Simulation summary

Formula	Space group	Case	Functional	Result
monoclinic CuNiGe3O8	No. 8	(100) in-plane biaxial strain of -2.25%, no out-of-plane cell relaxation	PBEsol	lowest Γ-point phonon frequency excluding acoustic modes (imaginary reported as negative) 153.1 cm^-1
tetragonal BaPtIn3 intermetallic	No. 107	-	BLYP	D(E) averaged from about 0.2 eV below to about 0.2 eV above EF 0.566 states/eV per atom
monoclinic ordered GaBr0.25Cl0.75	No. 8	-	rVV10	formation energy per atom -0.9 eV/atom
YP5	P21/m	-	HSE06	volume 20 Å3/atom